{"formula": "MgRh2Zn2", "case": "(100) film, about 14 Å thick (on the ordered crystal's own axes), with Cd for the outermost Zn", "xc": "DFT-HSE06", "calculated band gap [eV]": 0.00}
{"formula": "rubidium calcium tin selenide (Rb2CaSn2Se4)", "sg": "C2/m", "case": "(100) slab, d_slab = 7.7 Å", "xc": "DFT (LDA)", "calculated band gap [eV]": 1.29}
{"formula": "lithium lutetium fluoride (LiLuF4)", "sg": "I41/a", "xc": "DFT (LDA)", "calculated band gap [eV]": 7.03, "expt.": "band gap 10.4 eV (scheelite, single crystal)"}
{"formula": "Ba2PtPd", "case": "(100) film, about 11 Å thick (on the ordered crystal's own axes)", "xc": "DFT-HSE06", "calculated band gap [eV]": 0.00}
{"formula": "intermetallic Ti5RhCo4", "sg": "P4/mmm", "xc": "DFT-r2SCAN", "calculated band gap [eV]": 0.00}
{"formula": "pyrite-type N2Pt", "xc": "DFT-PBEsol", "calculated band gap [eV]": 1.61}
{"formula": "Ga8S2SeTe5", "sg": "Pm", "xc": "evGW@r²SCAN", "calculated band gap [eV]": 1.56}
{"formula": "titanium telluride (Ti2Te3)", "sg": "C2/m", "xc": "r²SCAN+SOC", "calculated band gap [eV]": 0.00}